Calculated properties

Within WC, Sn2GeC (P3m1, No. 156) is found to have an avg. Fermi velocity vF of 4.180 10⁵ m/s. Within GGA-PBEsol, CsW3O9 (cesium tungsten oxide) (P6/mmm, No. 191) (+1% uniaxial strain along [0001], other dimensions held) is found to have an electronic density of states near the Fermi level (within about 0.4 eV) of 0.121 states/eV per atom, a strain energy per atom of 2.210 meV/atom and a uniaxial tensile stress (negative in compression) of 5.396 GPa. Zr2AsO (R-3m, No. 166) (at 7.5 GPa) was studied in LDA, where its volume equals 14.6 Å³/atom. Within revTPSS, Co4HfZrSi4 (Cmmm) is found to have an electronic density of states near the Fermi level (within about 0.2 eV) of 0.469 states/eV per atom. Within SevenNet-0 (machine-learned potential), Ba3SrZr2Hf2O12 (I4mm) is found to have a lowest zone-center optical phonon frequency (negative if imaginary) of -79.99 cm-1. Within GGA-PBE, ordered NiGe0.5Si0.5 (Pmm2, No. 25) (+1% uniaxial strain along [100]) is found to have an electronic density of states near the Fermi level (within about 0.2 eV) of 0.323 states/eV per atom, an avg. Fermi velocity vF of 5.827 10⁵ m/s, a strain energy per atom of 0.024 meV/atom and a uniaxial tensile stress (negative in compression) of -0.038 GPa. ScInGa2N4 (scandium indium gallium nitride) (Pm, No. 6) (+1.5% uniaxial strain along [100]) was studied in GLLB-SC, where its calculated Eg equals 2.52 eV. MgCdPb2O6 (magnesium cadmium lead oxide) (R3, No. 146) was studied in r²SCAN (remark: doubtful: it includes the strain energy of another functional's geometry), where its E_f equals -1.47 eV per atom. Within r²SCAN, HgZnSe2 (R3m) is found to have a lowest zone-center optical phonon frequency (negative if imaginary) of 30.04 cm-1. Sr3FeV2O9 (strontium iron vanadium oxide) (P-3m1, No. 164) was studied in PBE+U, where its magnetization M equals 0.27 μB/atom. tetragonal PbTiO3 (at 7.5 GPa) was studied in mBJ, where its calculated smallest valence-to-conduction band gap at the same k-point equals 2.226 eV. Ba3HfZr2O9 (barium hafnium zirconium oxide) (Cmmm, No. 65) was studied in SevenNet-0 (machine-learned potential), where its lowest zone-center optical phonon frequency (negative if imaginary) equals 69.42 cm-1.